{"compound": "AlPGeS", "space_group": "P3m1, trigonal", "method": "optB88-vdW", "lowest optical phonon at the zone centre (negative if imaginary) [cm⁻¹]": 81.42}
{"compound": "MnFePdGa", "space_group": "F-43m", "method": "DFT (PBEsol)", "lowest optical phonon at the zone centre (negative if imaginary) [cm⁻¹]": 190.2}
{"compound": "CaAg3Ga2", "space_group": "P6/mmm", "method": "DFT (PBEsol)", "lowest optical phonon at the zone centre (negative if imaginary) [cm⁻¹]": 46.45}
{"compound": "ordered NaGaS₁.₅Se₀.₅", "space_group": "P3m1, trigonal", "system": "at 3 GPa", "method": "r2SCAN+D3(BJ)", "lowest optical phonon at the zone centre (negative if imaginary) [cm⁻¹]": -28.14}
{"compound": "AlSc₃O₆", "space_group": "R3, rhombohedral", "method": "r2SCAN meta-GGA", "lowest optical phonon at the zone centre (negative if imaginary) [cm⁻¹]": 220.2, "mean electronic relative permittivity": 4.152, "long-wavelength refractive index (mean over directions)": 2.038, "birefringence (extraordinary less ordinary index)": -0.066}
{"compound": "H₂As₂ZrO₆", "space_group": "P3̄m1, trigonal", "system": "on the lattice of H2P2ZrO6", "method": "rVV10", "lowest optical phonon at the zone centre (negative if imaginary) [cm⁻¹]": -156.2}
{"compound": "TaWNb₂S₈", "space_group": "P3m1, trigonal", "method": "rVV10", "lowest optical phonon at the zone centre (negative if imaginary) [cm⁻¹]": 13.81}
{"compound": "Sc2YGaN4", "space_group": "C2/m", "method": "DFT (PBEsol)", "lowest optical phonon at the zone centre (negative if imaginary) [cm⁻¹]": -90.09}
{"compound": "InAlB2N4", "space_group": "I-42m", "method": "PET-OMAD-S (machine-learned potential)", "lowest optical phonon at the zone centre (negative if imaginary) [cm⁻¹]": 247.8}
{"compound": "MgY₂Ir₂", "space_group": "Immm, orthorhombic", "system": "at 1.5 GPa", "method": "PET-OMat-S (machine-learned potential)", "lowest optical phonon at the zone centre (negative if imaginary) [cm⁻¹]": 91.43}
{"compound": "Sc3Pd2Cu", "space_group": "P4/mmm", "method": "DFT (PBEsol)", "lowest optical phonon at the zone centre (negative if imaginary) [cm⁻¹]": 84.05}
{"compound": "BaAu2Ga2", "space_group": "I4/mmm", "system": "+1.5% uniaxial strain along [001]", "method": "HSE06 hybrid DFT", "lowest optical phonon at the zone centre (negative if imaginary) [cm⁻¹]": 54.86}
{"compound": "Ni2AgZn", "space_group": "P4/mmm", "system": "at 6 GPa", "method": "HSE06 hybrid DFT", "lowest optical phonon at the zone centre (negative if imaginary) [cm⁻¹]": 142.2}
{"compound": "CdSnSb2", "space_group": "I-42d", "system": "+2.4% biaxial strain in the (100) plane, other dimensions held", "method": "PET-MAD-S 1.6+D3(BJ) (machine-learned potential)", "lowest optical phonon at the zone centre (negative if imaginary) [cm⁻¹]": 44.72}
{"compound": "Cu2MnSiSe4", "space_group": "I-42m", "method": "DFT (PBEsol)", "lowest optical phonon at the zone centre (negative if imaginary) [cm⁻¹]": 50.08}
{"compound": "Cr₄PtGaS₈", "space_group": "F4̄3m, cubic", "method": "PET-OMat-S (machine-learned potential)", "lowest optical phonon at the zone centre (negative if imaginary) [cm⁻¹]": -100.4}